First-principles data

We ran r²SCAN on r²SCAN+rVV10 geometries on a surface Cu atom (bonded to 9 Cu, and to Ge of the adsorbate; level with the adsorbate-free surface's top heavy atom) beside reacted GeF4 (split into F3Ge (on Cu) and F (on Cu)) on bare (111)-oriented copper surface (adsorbed at an areal density of 1.14/nm²) (remark: other products may be lower) and found that its atoms-in-molecules (AIM) charge on Cu in the ground state is -0.07 e and its net Bader charge of the core-ionized copper atom, core-hole charge included is 0.44 e.
When N on O's site in Cu2O (Pn-3m) (charge -1) is calculated with DFT (r2SCAN), the average Bader charge of 4 Cu atoms 1.8 Å from the defect center is 0.47 e, the average Bader charge of 11 Cu atoms 3.5 Å from the defect center is 0.55 e and the net Bader charge of one oxygen atom located 3.7 Å from the centre of the defect is -1.11 e.